amorphous SiO2 with 4.1 OH/nm², tetrakis(tert-butoxo)hafnium adsorbed on a full inhibitor layer of (dimethylamino)trimethylsilane (bound by SiMe3(NMe2) + H* → SiC3H9* + C2H7N; 2.8 per nm²), less one molecule per cell,, A = 1.45 nm² per cell
functional: ωB97M-V//r2SCAN+rVV10
remark: not checked against measurements; one patch of a glass that a learned potential made; the slab has a lower form
adsorption energy for molecular (undissociated) adsorption, negative if favorable: -1.14 eV

Si0.5Ge0.5(100)-(2×1):H surface (initially one H per dimer atom) with HCl added at a coverage of 1.6 nm⁻², recoil ejection of SiH2 from the surface, kick along the outward normal to the group SiH2 as a whole, which has 1 Si-Si and 1 Si-Ge bonds to the surface and whose Si lies 1.87 Å below the highest atom, 1.22 nm² cell at 0 K, one trajectory after a recoil of 5.673 eV
functional: r2SCAN molecular dynamics
sum of the sphere-projected local magnetic moments on the SiH2 at 182.15 fs: 0.00 Bohr magnetons

SiH3Me adsorbed on bare Cu(111), coverage 1.14 per nm², intact
functional: r2SCAN+rVV10
net atoms-in-molecules (Bader) charge on the adsorbate: -0.05 e
ΔWF on adsorption: -0.60 eV

gaseous Si(nPr)Cl, name: chloro(propyl)silicon
functional: ωB97M-V//ωB97X-D3(BJ)
adiabatic electron affinity EA_ad: 0.82 eV

N on O's site in amorphous InGaZnO4 (cooled at 270 K/ps), at an O site originally bonded to Ga at 1.84 Å, Zn at 2.05 Å, In at 2.14 Å, Zn at 2.18 Å, Fermi level at the conduction band minimum, against ½N2 and ½O2
functional: r2SCAN
remark: a learned potential made the glass; not checked against measurements, and a related check on crystals missed; one site in one model; the holes would rather be in the valence band
charged-state formation energy (q = +1): 6.15 eV

Si, complex formed by a Zn substitutional and a Zn substitutional, charge -1, spin 1/2, about C2h symmetry, nucleus: Si with 4 Si at 2.36 Å, 3.84 Å from the atom with the most spin, mean of 4 alike
functional: HSE06
remark: probably depends on the cell's size; the isotropic part lacks core polarization
isotropic ²⁹Si hyperfine parameter A_iso: -3.66 MHz
²⁹Si dipolar hyperfine coupling T (A∥ = a_iso + 2T): -1.80 MHz

hydroxylated monoclinic ZrO2(-111), with 4.5 bridging OH per nm², reaction O-H* + MoO2Cl2 → O-MoO2Cl* + HCl at a full inhibitor layer of butanethiol (bound by BuSH + OH* → C4H9S* + H2O; 3.0 per nm²), less one molecule per cell,, 1.33 nm² cell, gas at 10 Pa
functional: transition-state theory on rev-vdW-DF2//r2SCAN+rVV10
remark: not checked against measurements; from a constrained structure, not a true saddle; the products lie above the transition state; the separated products may be too high; with estimated vibrations
log10 of the net rate per site in s⁻¹ at 250 °C, for this reaction in the absence of competing ones: 0.9
log10 of the net rate per site in s⁻¹ at 400 °C, for this reaction in the absence of competing ones: 3.3
log10 of the net rate per site in s⁻¹ at 550 °C, for this reaction in the absence of competing ones: 2.7

adsorbed CCCC on Ru(0001)
functional: rev-vdW-DF2
net QTAIM charge on the adsorbate: -1.23 e
ΔΦ upon adsorption (1 adsorbate per 1.02 nm²): -0.02 eV
largest harmonic frequency of the adsorbed species: 1611 cm-1

on Rh(111), the step Rh(CF3C(O)CC(CF3)O)(a) → Rh(a) + CF3C(O)CC(CF3)O(a)
functional: r2SCAN+rVV10//rev-vdW-DF2
remark: the same calculation in rev-vdW-DF2 missed its lab check; the slab's lower magnetic state isn't used
intrinsic activation energy of the surface step, from the adsorbed reactant: 0.62 eV

Si2N2O (Cmc21, #36), complex formed by a Si vacancy defect and an O-on-N antisite, charge -2, spin 1/2, about C1 symmetry, nucleus: Si with 2 O at 1.65 to 1.67 Å and 2 N at 1.66 to 1.75 Å, part of the defect, 1.66 Å from the atom with the most spin
functional: DD-PBE0 on HSE06 geometries
atomic spin population (Voronoi partitioning): 0.010 electrons

VSi2 (P6222), interstitial V, in an open site, not as a dumbbell, lowest such form found
functional: r2SCAN + dilute-defect thermodynamics with r2SCAN vibrations
remark: not checked against measurements
base-10 logarithm of the equilibrium number of defects per lattice site at 400 °C in the stoichiometric compound: -39.9
log10 c_eq (per lattice site) at 400 °C, Si-rich by 0.2 at.%: -52.0
log10 c_eq (per lattice site) at 400 °C, V-rich by 0.2 at.%: -31.8

MnP-type NiSi (Pnma, #62), complex formed by a Si vacancy defect and a Ge substitutional on Si, at the global minimum of its migration energy profile
functional: PBEsol
remark: a rival form or path lies close; not checked against measurements
relaxation volume ΔV_rel: -1.8 Å³